Calculated properties

Calculations on HCHO* → CH2* + O* on Mo(110) precovered with 3.6 PF3/nm² (surface cell area 1.12 nm²) with harmonic transition-state theory on RPBE//rev-vdW-DF2 (remark: any barrier to entering the layer is left out) yield a log10 of the reactive sticking coefficient at 300 °C, neglecting site blocking by the layer of 0.0.